DFT results

Formula  Symmetry  System  Method  Result
CoNiSi2  P21/m  -  r²SCAN  crystallographic density Dx 6.16 g/cm^3; cohesive energy 5.13 eV/atom; DOS(EF) 0.333 per eV per atom
AlGe2Se  P-3m1  -  r2SCAN+rVV10  crystallographic density Dx 4.37 g/cm^3; formation energy with respect to competing phases 16 meV atom⁻¹; cohesive energy 4.07 eV/atom
BaNd2PdO5  P4/mbm  -  r2SCAN+rVV10  crystallographic density Dx 7.60 g/cm^3; formation energy with respect to competing phases -47 meV atom⁻¹
HgF2·H2O  P-1  -  r2SCAN+rVV10  crystallographic density Dx 6.96 g/cm^3; formation energy with respect to competing phases 19 meV atom⁻¹; cohesive energy 3.03 eV/atom
Ni22Ge7S4  Amm2  -  r2SCAN+rVV10  crystallographic density Dx 7.57 g/cm^3; formation energy with respect to competing phases 47 meV atom⁻¹; cohesive energy 4.79 eV/atom; DOS(EF) 0.41 per eV per atom
YInAl2O6  Pmn21  -  r²SCAN  crystallographic density Dx 5.87 g/cm^3; formation energy with respect to competing phases 50 meV atom⁻¹; cohesive energy 6.15 eV/atom
AcNb2Te  P4/mmm  no spin  r2SCAN+rVV10  crystallographic density Dx 8.29 g/cm^3; cohesive energy 5.52 eV/atom; DOS(EF) 0.743 per eV per atom
Mg9In2O12  C2/m  -  r²SCAN  crystallographic density Dx 4.50 g/cm^3; formation energy with respect to competing phases 41 meV atom⁻¹; cohesive energy 5.05 eV/atom
Ba4CaGe2Bi  I4/mcm  -  r²SCAN  crystallographic density Dx 5.10 g/cm^3; formation energy with respect to competing phases 55 meV atom⁻¹; cohesive energy 3.34 eV/atom; DOS(EF) 0.21 per eV per atom
Sc6Ni13Pt3Si7  R3m  -  r²SCAN  crystallographic density Dx 7.91 g/cm^3; formation energy with respect to competing phases 26 meV atom⁻¹; cohesive energy 5.45 eV/atom; DOS(EF) 0.65 per eV per atom
Ca15PoS14  P-3m1  -  r²SCAN  crystallographic density Dx 2.94 g/cm^3; formation energy with respect to competing phases 19 meV atom⁻¹; cohesive energy 4.88 eV/atom
Pd6Ge2S  P-62m  -  r2SCAN+rVV10  crystallographic density Dx 10.22 g/cm^3; formation energy with respect to competing phases 88 meV atom⁻¹; cohesive energy 4.61 eV/atom; DOS(EF) 0.31 per eV per atom
MnCo4Al5  P4/m  -  r²SCAN  crystallographic density Dx 5.94 g/cm^3; formation energy with respect to competing phases 30 meV atom⁻¹; cohesive energy 4.47 eV/atom; DOS(EF) 0.26 per eV per atom
TaW3Si8  P4/mmm  -  r²SCAN  crystallographic density Dx 9.69 g/cm^3; formation energy with respect to competing phases 25 meV atom⁻¹; cohesive energy 6.09 eV/atom; DOS(EF) 0.24 per eV per atom
AgMg6ScS8  Fm-3m  -  r²SCAN  crystallographic density Dx 3.18 g/cm^3; formation energy with respect to competing phases 21 meV atom⁻¹; cohesive energy 4.14 eV/atom
ordered Ga0.5Al0.5BO3  C2/c  -  r²SCAN  crystallographic density Dx 4.30 g/cm^3; formation energy with respect to competing phases 74 meV atom⁻¹; cohesive energy 6.13 eV/atom
Li8PbHg4Sn3Te16  P-4m2  without spin polarization  r2SCAN+rVV10  crystallographic density Dx 5.54 g/cm^3; cohesive energy 2.70 eV/atom
Hf5S8  R-3m  -  r²SCAN  crystallographic density Dx 7.20 g/cm^3; formation energy with respect to competing phases -5 meV atom⁻¹; cohesive energy 6.04 eV/atom; DOS(EF) 0.31 per eV per atom
Ta2S  P4/nmm  -  r2SCAN+D4  crystallographic density Dx 12.78 g/cm^3; formation energy with respect to competing phases 55 meV atom⁻¹; DOS(EF) 0.63 per eV per atom
BaCuAu  P63/mmc  -  r2SCAN+rVV10  crystallographic density Dx 8.50 g/cm^3; formation energy with respect to competing phases 70 meV atom⁻¹; cohesive energy 3.82 eV/atom; DOS(EF) 0.36 per eV per atom
Ir6BeGa4Si  P4mm  -  r²SCAN  crystallographic density Dx 15.32 g/cm^3; cohesive energy 5.68 eV/atom; DOS(EF) 0.249 per eV per atom
Hf26Ta4Mo2C19N13  P4/mmm  -  r²SCAN  crystallographic density Dx 13.07 g/cm^3; cohesive energy 7.84 eV/atom; DOS(EF) 0.30 per eV per atom
Si3Se2S4  Ibam  -  r2SCAN+rVV10  crystallographic density Dx 2.68 g/cm^3; formation energy with respect to competing phases 17 meV atom⁻¹; cohesive energy 4.21 eV/atom
CsCu2Sb  C2/m  -  vdW-DF3-opt2  crystallographic density Dx 5.34 g/cm^3; formation energy with respect to competing phases 138 meV atom⁻¹; DOS(EF) 0.40 per eV per atom